According to DFT (r2SCAN), tetragonal MgIr2Ge (No. 123) has an Ir-5d N(EF) per eV per Ir atom of 0.45, a Ge-4s N(EF) per eV per Ge atom of 0.075 and a Ge-4p N(EF) per eV per Ge atom of 0.11.
According to DFT (r2SCAN), monoclinic Pd2Au6Bi (No. 12) has a Pd-4d N(EF) per eV per Pd atom of 0.30, an Au-5d N(EF) per eV per Au atom of 0.086, a Bi-6s N(EF) per eV per Bi atom of 0.057 and a Bi-6p N(EF) per eV per Bi atom of 0.47.
According to DFT (r2SCAN), Hf5Fe4Rh (P4/mmm) has a Hf-5d N(EF) per eV per Hf atom of 0.29, a Fe-3d N(EF) per eV per Fe atom of 0.30 and a Rh-4d N(EF) per eV per Rh atom of 0.41.
At the DFT (r2SCAN) level, orthorhombic AgPdO3 (No. 65) shows an Ag-4d N(EF) per eV per Ag atom of 0.55, a Pd-4d N(EF) per eV per Pd atom of 0.31 and an O-2p N(EF) per eV per O atom of 0.36.
According to DFT (r2SCAN), hexagonal La2Ru12Si7 (No. 174) has a La-5d N(EF) per eV per La atom of 0.49, a La-4f N(EF) per eV per La atom of 0.10, a Ru-4d N(EF) per eV per Ru atom of 1.20 and a Si-3p N(EF) per eV per Si atom of 0.18.
According to DFT (r2SCAN), tetragonal VMnB4 (No. 119) has a V-3d N(EF) per eV per V atom of 1.08, a Mn-3d N(EF) per eV per Mn atom of 0.67 and a B-2p N(EF) per eV per B atom of 0.12.
At the DFT (r2SCAN) level, BaAuO2 (P63/mmc) shows a Ba-5d N(EF) per eV per Ba atom of 0.16, an Au-5d N(EF) per eV per Au atom of 1.22 and an O-2p N(EF) per eV per O atom of 1.19.
According to DFT (r2SCAN), monoclinic Ni5Pd5Pt2 (No. 12) has a Ni-3d N(EF) per eV per Ni atom of 1.42, a Pd-4d N(EF) per eV per Pd atom of 0.61 and a Pt-5d N(EF) per eV per Pt atom of 0.59.
At the DFT (r2SCAN) level, BaCuAl (Pnma) shows a Ba-5d N(EF) per eV per Ba atom of 0.50, a Cu-3d N(EF) per eV per Cu atom of 0.072 and an Al-3p N(EF) per eV per Al atom of 0.49.
According to DFT (r2SCAN), cubic Y2Rh6C (No. 225) has an Y-4d N(EF) per eV per Y atom of 0.19, a Rh-4d N(EF) per eV per Rh atom of 0.85 and a C-2p N(EF) per eV per C atom of 0.14.
At the DFT (r2SCAN) level, ScAuIn2 (I4/mmm) shows a Sc-3d N(EF) per eV per Sc atom of 0.54, an Au-5d N(EF) per eV per Au atom of 0.065, an In-5s N(EF) per eV per In atom of 0.074 and an In-5p N(EF) per eV per In atom of 0.22.
At the DFT (r2SCAN) level, CuGe3As4 (Pmn21) shows a Cu-3d N(EF) per eV per Cu atom of 0.036, a Ge-4s N(EF) per eV per Ge atom of 0.084, a Ge-4p N(EF) per eV per Ge atom of 0.12, an As-4s N(EF) per eV per As atom of 0.032 and an As-4p N(EF) per eV per As atom of 0.13.